{"formula": "amorphous In-Zn oxide (In:Zn = 5:1)", "case": "O atom (bonded to 4 In; to 3 In without the defect; 3.06 Å from the defect) at an O vacancy (charge +2; the missing O was bonded to 4 In; nearest metals In at 1.8 Å, In at 2.4 Å, In at 2.9 Å, In at 3.0 Å and Zn at 3.2 Å)", "xc": "HSE06 on r2SCAN geometries", "remark": "such values missed their lab check; a learned potential made the glass", "oxygen-17 quadrupolar coupling C_Q [MHz]": -2.47}
{"formula": "gaseous SbMe2(NHMe)", "case": "name: dimethyl(methylamido)antimony", "xc": "binary-encounter-Bethe (BEB) theory on G0W0 levels//ωB97X-D3(BJ)", "remark": "not checked against measurements", "electron collisional ionisation rate coefficient in a Maxwellian plasma with kT_e = 2 eV [m³/s]": 7.2e-16, "electron collisional ionisation rate coefficient in a Maxwellian plasma with kT_e = 3 eV [m³/s]": 4.9e-15, "electron collisional ionisation rate coefficient in a Maxwellian plasma with kT_e = 5 eV [m³/s]": 2.8e-14, "electron collisional ionisation rate coefficient in a Maxwellian plasma with kT_e = 10 eV [m³/s]": 1.3e-13}
{"formula": "ZnF2(110) with a single ZnF2 unit added", "case": "ligand transfer F* + AlCl(CH3)2 → Cl* + AlF(CH3)2, which hands Cl to the added Zn atom (originally bonded to 5 F), lateral cell area of 1.65 nm²", "xc": "transition-state theory on RPBE//r2SCAN+rVV10", "remark": "r2SCAN+rVV10 missed its lab check on barriers; a higher saddle may lie on the way; the products lie above the transition state", "log10 k (k in s⁻¹) at 150 °C, starting from the adsorbed state": 12.0}
{"formula": "bilayer of H-WSTe (S-W-Te from the bottom) on H-WSTe (Te-W-S from the bottom) in AbA BcB stacking", "case": "stacking listed bottom to top, anions in uppercase", "xc": "HSE06 on r2SCAN+rVV10 geometries", "remark": "not checked against measurements", "calculated E_gap [eV]": 0.96}
{"formula": "monoclinic ZrO2", "case": "Zr-site Ti paired with O-site N, charge 0, spin 1/2, on the O site with 3 Zr at a mean 2.09 Å, about C1 symmetry, nucleus: N with 1 Ti at 1.96 Å and 2 Zr at 2.18 to 2.24 Å, part of the defect and with the most spin", "xc": "HSE", "remark": "this charge is never the stable one", "smallest-magnitude principal value of the ¹⁴N hyperfine tensor [MHz]": -17.4, "principal component of A(¹⁴N) with the second-largest magnitude [MHz]": -17.6, "largest-magnitude principal value of the ¹⁴N hyperfine tensor [MHz]": 90.9, "core polarisation term of the ¹⁴N isotropic HFCC [MHz]": -38.0}
{"formula": "a-SiBCN containing 8 at.% H (Si28B24N54C8H10 cell)", "case": "one Xe atom, at one cell's bottleneck, in a ring of 8 Si, 3 B and 11 N atoms, centred 1.71 Å from the nearest atom of the undisturbed glass, closest contact Xe to H 2.51 Å", "xc": "r2SCAN+rVV10", "remark": "not checked against measurements; the glass is a bond-switching model; counted from a lower form of the glass", "diffusion barrier (highest point on the lowest-barrier path through the glass, relative to the lowest-energy site) [eV]": 3.51}
{"formula": "initial complex of GaF3 with SiH2I2 on the gas-phase ligand-exchange pathway to GaF2I + SiH2FI", "case": "S = 0", "xc": "PW6B95-D3(BJ)//ωB97X-D3(BJ)", "remark": "not checked against measurements", "H_rel (298 K, separated reactants as zero) [kJ mol⁻¹]": -62.0}
{"formula": "interstitial O in amorphous InGaZnO4 (cooled at 3 K/ps)", "case": "at a site where it rests at charge 0 as a peroxide ion, with O bonded to Ga at 2.01 Å, In at 2.19 Å, In at 2.30 Å, and O bonded to Zn at 1.96 Å, In at 2.42 Å", "xc": "DD-PBE0", "remark": "a learned potential made the glass; not checked against measurements, and a related check on crystals missed; a single hole may be bound too weakly; one site in one model", "transition level ε(0/1−) measured down from the CBM [eV]": 1.07, "transition level ε(1−/2−) measured down from the CBM [eV]": 1.49, "transition level ε(0/1−) measured from the VBM [eV]": 2.51, "transition level ε(1−/2−) measured from the VBM [eV]": 2.09}